Li$_4$GdOsO$_6$ (space group C2) / r2SCAN / electron effective mass along the a axis: 2.5 m_0 / electron effective mass m$_e$* along the b direction: 3.7 m_0
MnSb3 (space group Pnma) / r2SCAN / principal EFG component V$_{zz}$ at the Mn site: -1.25 ×10²¹ V/m² / η$_Q$(Mn): 0.80 / unsigned quadrupole coupling constant (QCC) of Mn: 9.96 MHz / highest nuclear quadrupole resonance frequency of manganese: 2.72 MHz
CuMgMn$_4$O$_8$ (space group P1) / r2SCAN+U / effective mass of electrons: 0.88 m_0
ordered LaNiSb$_{0.5}$As$_{0.5}$ (space group P$\bar{6}$m2) / r2SCAN / unsigned quadrupole coupling constant (QCC) of Sb: 10.6 MHz / highest nuclear quadrupole resonance frequency of antimony: 3.18 MHz / principal EFG component V$_{zz}$ at the As site: -7.13 ×10²¹ V/m² / η$_Q$(As): 0.00 / unsigned quadrupole coupling constant (QCC) of As: 53.6 MHz / highest nuclear quadrupole resonance frequency of arsenic: 26.8 MHz
SrCa$_2$Cu$_6$ (space group P6/mmm) / r2SCAN / 400–700 nm absorption cross section per volume of a sphere in water in the small-particle limit: 24 μm²/μm³ / 700–1350 nm absorption cross section per volume of a sphere in water in the small-particle limit: 9.0 μm²/μm³
FeSb(P$_2$O$_7$)$_2$ (space group Pna2$_1$) / r2SCAN+U / mean atoms-in-molecules (AIM) basin volume for Fe: 7.6 Å³ / mean atoms-in-molecules (AIM) basin volume for Sb: 8.4 Å³ / mean atoms-in-molecules (AIM) basin volume for P: 2.8 Å³ / mean atoms-in-molecules (AIM) basin volume for O: 15.7 Å³
Cd2Te6Tl3U (space group C2/m) / r2SCAN+rVV10 / magnetization M: 0.00 Bohr magnetons per atom
ScMgHf$_2$ (space group P4mm) / r2SCAN / formation energy per atom: 0.03 eV/atom
CsLaZn2Cl8 (space group R-3) / r2SCAN+rVV10 / mean atoms-in-molecules (AIM) basin volume for Cs: 37.4 Å³ / mean atoms-in-molecules (AIM) basin volume for La: 20.9 Å³ / mean atoms-in-molecules (AIM) basin volume for Zn: 12.6 Å³ / mean atoms-in-molecules (AIM) basin volume for Cl: 31.8 Å³
C$_8$H$_4$ClN$_2$OTl (space group P2$_1$/c) / r2SCAN+rVV10 / single-crystal elastic constant C44: 12.1 GPa / single-crystal elastic constant C55: 2.8 GPa / single-crystal elastic constant C66: 5.5 GPa / single-crystal elastic constant C15: -0.1 GPa / single-crystal elastic constant C25: 0.4 GPa / single-crystal elastic constant C35: 1.8 GPa
Sc6Te3Se2S (space group C2/m) / r2SCAN / single-crystal elastic constant C11: 131 GPa / single-crystal elastic constant C12: 40.1 GPa / single-crystal elastic constant C13: 51.5 GPa / single-crystal elastic constant C22: 129 GPa / single-crystal elastic constant C23: 51.1 GPa / single-crystal elastic constant C33: 130 GPa
Sr$_2$SnN$_2$ (space group Cmce) / HSE06 / calculated fundamental gap including spin–orbit effects: 0.00 eV
ThNiSi (space group I4$_1$md) / r2SCAN / minimum Ni–Si interatomic distance: 2.33 Å / minimum Th–Ni interatomic distance: 3.03 Å
La$_2$Pd$_3$PtP$_4$ (space group P$\bar{4}$m2) / r2SCAN / principal EFG component V$_{zz}$ at the La site: -3.39 ×10²¹ V/m² / η$_Q$(La): 0.36 / unsigned quadrupole coupling constant (QCC) of La: 16.9 MHz / highest nuclear quadrupole resonance frequency of lanthanum: 3.57 MHz
NaCl-type SnSe / r2SCAN+rVV10 / total solar absorptance of an opaque surface: 41 % / visible light transmittance of a 10 nm film: 9 % / average interband ε₂ between 800 and 2500 nm: 23
La$_3$NiPd$_3$ (space group Imm2) / r2SCAN / free-carrier plasma frequency: 2.97 eV / root mean square (RMS) electron velocity on the Fermi surface: 3.44 ×10⁵ m/s / product of resistivity and mean free path: 20.9 ×10⁻¹⁶ Ω m² / plasma frequency along the direction where it is lowest: 2.33 eV / largest principal plasma frequency: 3.28 eV / ρλ product along the best axis: 17.9 ×10⁻¹⁶ Ω m²
VRhPt2 (space group P4/mmm) / r2SCAN / magnetization M: 0.17 Bohr magnetons per atom
MgHg3Br8 (space group R-3m) / r2SCAN+rVV10 / minimum Mg–Br interatomic distance: 2.70 Å / minimum Hg–Br interatomic distance: 2.80 Å
CrMn$_4$Ga (space group C2/m) / r2SCAN / largest local spin moment inside an integration sphere: 3.75 μB
CoP$_2$O$_6$ (space group C2/c) / r2SCAN+U / magnetization M: 0.17 Bohr magnetons per atom
HfRh$_4$Al$_3$ (space group R$\bar{3}$m) / r2SCAN / hafnium 5d occupation number per atom: 2.9 / occupied Hf 5d band center relative to the Fermi level: -3.98 eV / rhodium 4d occupation number per atom: 8.4 / occupied Rh 4d band center relative to the Fermi level: -3.56 eV / aluminum 3p occupation number per atom: 2.1 / occupied Al 3p band center relative to the Fermi level: -4.47 eV
Ni$_5$PdP$_2$ (space group Immm) / r2SCAN / hyperbolic bandwidth: 0.00 eV / average interband ε₂ between 800 and 2500 nm: 36
Hf$_2$NbRh$_5$ (space group Pbam) / r2SCAN / average interband ε₂ between 800 and 2500 nm: 42
Mg$_2$NiZn$_2$ (space group Ibam) / r2SCAN / free-carrier plasma frequency: 4.70 eV / root mean square (RMS) electron velocity on the Fermi surface: 6.99 ×10⁵ m/s / product of resistivity and mean free path: 17.1 ×10⁻¹⁶ Ω m² / plasma frequency along the direction where it is lowest: 3.88 eV / largest principal plasma frequency: 5.87 eV / ρλ product along the best axis: 11.4 ×10⁻¹⁶ Ω m²